Calculated properties

Compound; System; Theory; Remark; Mean harmonic wavenumber weighted by IR intensity [cm^-1]
otherwise H-covered Si(110); band of the antisymmetric deformation of SiH3 bonded to Ge (2 modes per cell) at the reacting site after the step SiH4(g) → SiH3* + H* (at two bonded surface atoms (bare Ge and bare Ge)), 1.3 nm² cell; rev-vdW-DF2; the product may have lower forms; 905
Q³ α-cristobalite SiO2(101) surface (4.9 SiOH nm⁻²); band of the O-H stretch of OH bonded to Si (2 modes per cell) at the reacting site before the step O-H* + SiH2I2 → O-SiH2I* + HI, cell area 1.6 nm²; rev-vdW-DF2; such values missed their lab check in r2SCAN+rVV10; 3622